First-principles data

At the transition-state theory on optB88-vdW//r2SCAN+rVV10 level, the reaction W(CO)6 → W(CO)5* + CO on a-SiO₂ with an OH site density of 4.1 sites/nm² (1.45 nm² cell, gas at 10 Pa) (remark: r2SCAN+rVV10 missed its lab check on sticking probabilities; one patch of a glass that a learned potential made; the slab has a lower form) shows an Arrhenius activation energy referenced to the adsorbed state at 250 °C of 1.28 eV, a log10 of the rate constant from the adsorbed state in s⁻¹ at 250 °C of 1.0, a log10(k_−1/s⁻¹) for the reverse step at 250 °C of 8.9 and a log10 of the reactive uptake coefficient at 250 °C of -8.5.

According to r²SCAN, P-4m2 Si₃Ge with 7.5×10²⁰ As atoms/cm³ occupying 2.08% of the Si positions (ordered alloy, periodic array of neutral dopants, site beside 2 Si and 2 Ge, at the undoped r2SCAN lattice, site symmetry mm2, no spin-orbit coupling) (remark: not checked against measurements; another form is close in energy, and other methods may prefer it) has an energy of the conduction valley at 0.33 of the way from Γ to Z relative to the band edge (undoped host) of 0.189 eV and a change on doping in the energy of the conduction valley at 0.33 of the way from Γ to Z relative to the band edge of -0.024 eV.

At the r²SCAN level, an O atom (bonded to 2 Ga and 1 Zn; 3.37 Å from the defect) at an O vacancy holding one H (charge -1; as H on metal; the missing O was bonded to 1 In, 1 Ga and 2 Zn; nearest metals Ga at 1.5 Å, Zn at 1.9 Å, Zn at 2.6 Å, In at 2.7 Å and Ga at 3.6 Å) in amorphous In-Ga-Zn oxide (In:Ga:Zn = 1:3:2) (remark: not checked against measurements; a learned potential made the glass; it may ionize in a larger cell; metals trap two of the electrons, and in HSE06 such forms are almost never as stable as charge +1; without the cell's charged background, about 0.2 eV higher per unit of positive charge; with the core hole its sign may differ) shows an initial-state O 1s core-level binding energy shift relative to the O average in the defect-free film of 0.20 eV and an initial-state O 1s core-level binding energy shift relative to the same atom in the defect-free structure of -0.15 eV.

According to a mean-field microkinetic model on optB88-vdW//rev-vdW-DF2 (worse than guessing on published processes), Mo(C₆H₆)₂/Si₂Cl₆/H₂ thermal ALD of Mo₃Si (dosed in that order) on Si-terminated Mo₃Si(110) (doses: 10 Pa for 2 s then 100 Pa for 10 s then 100 Pa for 10 s, with 5 s purges) (remark: this model missed its lab check; the model has no sink for the precursor's carbon, so any that stays limits growth; some by-products' volatility is assumed; self-limited growth, off the film's composition, with solid C favoured) has a net Mo gain per ALD cycle at a substrate temperature of 300 °C of 0.74 atoms/nm², a net Si gain per ALD cycle at a substrate temperature of 300 °C of 1.4 atoms/nm², a net Mo gain per ALD cycle at a substrate temperature of 400 °C of 1.4 atoms/nm² and a net Si gain per ALD cycle at a substrate temperature of 400 °C of 0.83 atoms/nm².

At the ωB97M-V//PBE0-D3(BJ) level, the gas-phase reaction Ta3F15 → 3 TaF5 (remark: not checked against measurements) shows a ΔH_diss(298 K) of 214.5 kJ/mol.

According to r²SCAN, an O atom (bonded to 3 In and 1 Zn; 2.91 Å from the defect) at an O vacancy (charge 0; the missing O was bonded to 2 In and 2 Zn; nearest metals Zn at 2.1 Å, In at 2.3 Å, Zn at 2.3 Å, In at 2.5 Å and Zn at 2.9 Å) in amorphous 5:1:6 indium-gallium-zinc oxide (remark: such values missed their lab check; a learned potential made the glass; it may ionize in a larger cell) has a ¹⁷O C_Q of -2.09 MHz and an electric field gradient asymmetry parameter of 0.84.

At the HSE06//r2SCAN+rVV10 level, the reaction F(g) → F(surface) on initially clean diamond(100)-(2×1) with symmetric dimers after adsorption of 4.0 F atoms per nm² (1.01 nm² cell) (remark: r2SCAN+rVV10 missed its lab check on metals; r2SCAN+rVV10's magnetism here may be an artefact) shows an average ΔE of reaction over the coverage range from zero to the present coverage of -4.70 eV.

According to r2SCAN + Landauer transport, an F atom in an interstitial site of the asymmetric 70° (10 6̄ 4̄ 1)/(8 6̄ 2̄ 9̄) GB in hcp Ru (site ranked 2 of 79 from the most stable by a learned potential, 0.99 solute atoms per nm²) (remark: this method missed its lab check on pure metals' clean boundaries) has a solute contribution to the specific grain boundary resistance of 0.145 fΩ m², an areal resistance of 0.905 fΩ m², an average probability that an electron coming from the (10 6̄ 4̄ 1) grain is reflected of 56.2 %, an average probability that an electron coming from the (8 6̄ 2̄ 9̄) grain is reflected of 61.4 % and a Landauer conductance per unit cross-sectional area of 0.6499 ×10¹⁵ S/m².

According to r²SCAN, an O atom (bonded to 2 In and 1 Ga; 2.86 Å from the defect) at an O vacancy holding two H (charge 0; as two H on metals; the missing O was bonded to 1 In and 2 Ga; nearest metals Ga at 1.9 Å, Ga at 2.0 Å, In at 2.2 Å, In at 3.2 Å and Ga at 3.2 Å) in amorphous ternary oxide containing indium and gallium in a mole ratio of 1 to 1 (remark: such values missed their lab check; a learned potential made the glass) has a ¹⁷O C_Q of 5.16 MHz and an electric field gradient asymmetry parameter of 0.29.

At the ωB97X-D3(BJ) level, gaseous LaCl3(OMe2)⁺ (doublet, cation of: trichloro(dimethyl ether)lanthanum) shows a net Hirshfeld charge on the La atom of 0.96 e, a lowest Hirshfeld (stockholder) charge at any one chlorine centre of -0.26 e, a maximum Hirshfeld partial charge among the Cl atoms of -0.04 e, a Hirshfeld charge on the dimethyl ether ligand of 0.39 e, an integrated spin density on the La atom (Hirshfeld partitioning) of 0.01 and a min. Hirshfeld spin on one Cl atom of 0.00.

According to r²SCAN, a Zn atom (bonded to 4 O; 3.43 Å from the defect) at an O vacancy holding one H (charge +1; as H on metal; the missing O was bonded to 4 In; nearest metals In at 2.1 Å, In at 2.1 Å, In at 2.4 Å, In at 2.5 Å and In at 3.6 Å) in amorphous ternary oxide containing indium and zinc in a mole ratio of 1 to 1 (remark: such values missed their lab check; a learned potential made the glass) has a C_Q(⁶⁷Zn) of 13.9 MHz and an electric field gradient asymmetry parameter of 0.62.

According to transition-state theory on r2SCAN+rVV10, (dimethylamino)trimethylsilane adsorbed on amorphous InGaZnO4 with 6.9 OH per nm² (1.16 nm² cell) (remark: not checked against measurements; one patch of a glass that a learned potential made; the slab has a lower form) has an Arrhenius E_des for intact molecular desorption at 250 °C of 0.93 eV, a log10 of the pre-exponential factor for molecular desorption in s⁻¹ at 250 °C of 19.3, a log10(k_des/s⁻¹) for molecular desorption at 150 °C of 8.2, a log10(k_des/s⁻¹) for molecular desorption at 250 °C of 10.4, a log10(k_des/s⁻¹) for molecular desorption at 350 °C of 11.8 and a log10(k_des/s⁻¹) for molecular desorption at 450 °C of 12.8.

According to r2SCAN+rVV10//rev-vdW-DF2, the surface reaction Si₂H₆(ads) + I(ads) → SiH₃SiH₂(ads) + HI(ads) on Mo(111) (remark: not checked against measurements) has a reaction energy relative to isolated adsorbed species, without coadsorbate interactions of 0.89 eV.

According to HSE06 on r2SCAN geometries, an O atom (bonded to 3 In; to 4 In without the defect; 3.26 Å from the defect) at interstitial H (charge -1; as a hydroxyl; nearest metals In at 2.5 Å, In at 2.8 Å, In at 2.8 Å, Ga at 2.8 Å and Zn at 2.9 Å) in amorphous 10:1:1 indium-gallium-zinc oxide (remark: such values missed their lab check; a learned potential made the glass; it may ionize in a larger cell; metals trap two of the electrons, and in HSE06 such forms are almost never as stable as charge +1; includes a lasting rearrangement of the glass) has a ¹⁷O C_Q of 2.44 MHz.

According to HSE06 (relaxed in HSE06), H_i in a-In-Zn-O (In:Zn = 1:3) (153-atom sample no. 2, Fermi level at the conduction band minimum, against ½H2) (remark: a learned potential made the glass; not checked against measurements; includes a lasting rearrangement of the glass) has a ΔE_f of OH adjacent to two trapped electrons at its lowest-energy site (q = -1) of 0.47 eV.

At the HISS level, interstitial H near the interface of amorphous Al2O3 on β-Ga2O3(-201) (4.0 Å into the β-Ga2O3 from interface 2, bonded to 1 O at charge +1, bonded to 2 Ga at charge -1) (remark: one site in one model; shallow levels aren't counted) shows a stable charge with the Fermi level at the VBM of β-Ga2O3 of 1 e and a stable charge with the Fermi level at the CBM of β-Ga2O3 of -1 e.

At the HSE06 level, a La-on-Zr substitution (LaZr) in baddeleyite (zirconia) (charge 0, spin 1/2, about C1 symmetry, nucleus: O with 2 Zr at 2.05 to 2.12 Å, 1 O at 2.10 Å and 1 La at 2.37 Å, with the most spin) (remark: a lower, rearranged state exists) shows a N_p↑ − N_p↓ in the atom's PAW sphere of 0.426 electrons.

At the optB88-vdW//rev-vdW-DF2 level, the reaction cyclo[C(CH2CH3)(Si)CHCHCHCH]* → (EtCp)* + Si* on Ni-terminated δ-Ni2Si(100) (axes b < a < c) (remark: the same calculation in rev-vdW-DF2 missed its lab check) shows an intrinsic activation energy of the surface step, from the adsorbed reactant of 0.69 eV.

According to optB88-vdW//rev-vdW-DF2, the reaction Ti(NH)I4* + H* → Ti(NH)I3* + HI* on N/Ti-terminated TiN(100) (remark: this method puts whole depositions too far uphill) has a reaction energy relative to isolated adsorbed species, without coadsorbate interactions of 0.24 eV.

At the LAK + Boltzmann transport level, C40 TaSi2(0001) with a flat, clean surface (primitive surface cell) (remark: the same calculation in r2SCAN missed its lab check on pure metals) shows a fraction of drift momentum lost in surface scattering, 1 - p (0 if specular) of 0.112, a dρ/d(1/t) per surface in the thick-film limit, averaged over transport directions of 2.83 μΩ cm nm, an excess resistivity–thickness product per surface in the thick-film limit, along the less resistive of two orthogonal in-plane directions of 2.59 μΩ cm nm, a Δρ·d per surface (thick-film limit, current along the higher-resistivity of two orthogonal in-plane axes) of 3.06 μΩ cm nm, a fraction of drift momentum lost in electron scattering, 1 - p, before relaxation (0 if specular) of 0.091 and a resistivity increase due to surface scattering times film thickness, per surface, for thick films with specularity set to zero of 25.28 μΩ cm nm.

According to HSE06 (relaxed in HSE06) + transition-state theory with r2SCAN prefactors, O-vacancy defect in an a-In-Zn-O film composition of In:Zn = 2:1 (atomic) (168-atom sample no. 5) (remark: a learned potential made the glass; not checked against measurements; corrected for the glass's own relaxation) has an activation energy of the defect's diffusivity at charge +2, 100 to 400 °C of 1.08 eV and a log₁₀(D₀ / cm² s⁻¹) for charge state +2, 100–400 °C of -0.3.

At the transition-state theory on rev-vdW-DF2//r2SCAN+rVV10 level, the reaction C4H9S* → C4H8 + SH* at a full inhibitor layer of butanethiol (bound by BuSH + OH* → C4H9S* + H2O; 4.1 per nm²) on amorphous MoO₃ with 4.1 OH/nm² (model of the native oxide on Mo) (1.46 nm² cell) (remark: r2SCAN+rVV10 missed its lab check on layers' densities and losses; its electronic state is in doubt; may be too low, as electrons probably enter the slab's coarsely sampled conduction band; one patch of a glass that a learned potential made; the loss may only thin the layer) shows a log10 of the site-normalized net reaction rate in s⁻¹ at 150 °C, with competing channels neglected of -9.0, a log10 of the site-normalized net reaction rate in s⁻¹ at 250 °C, with competing channels neglected of -4.7, a log10 of the site-normalized net reaction rate in s⁻¹ at 350 °C, with competing channels neglected of -1.7 and a log10 of the site-normalized net reaction rate in s⁻¹ at 450 °C, with competing channels neglected of 0.4.

At the transition-state theory on rev-vdW-DF2//r2SCAN+rVV10 level, Si2Cl6 adsorbed on a full inhibitor layer of (dimethylamino)trimethylsilane (bound by SiMe3(NMe2) → SiC5H14N* + ½ H2; 2.0 per nm²) on bare W(110) (1.48 nm² cell, gas at 10 Pa) (remark: not checked against measurements; it binds more strongly between the inhibitors; with estimated vibrations) shows a common logarithm of the fraction of sites occupied by the intact molecule at equilibrium at 400 °C, disregarding reactions of -10.7.

At the RPBE//r2SCAN+rVV10 level, the etch step (*Si)SiI3 + I(g) → *Si• + SiI4(g) (I• breaking the last Si-Si back bond; once the site has reacted with 2 HI) on dimer-reconstructed Si(100)-(2×1) surface with each dimer atom capped by one H (1.18 nm² cell) (remark: r2SCAN+rVV10 missed its lab check on barriers; a barrierless path may exist; a lower path may exist; its electronic state is in doubt; other bonds change too; semilocal DFT tends to lower or remove radicals' barriers) shows an energy barrier from the adsorbed state of 1.06 eV and a reverse reaction barrier with the products still adsorbed of 2.83 eV.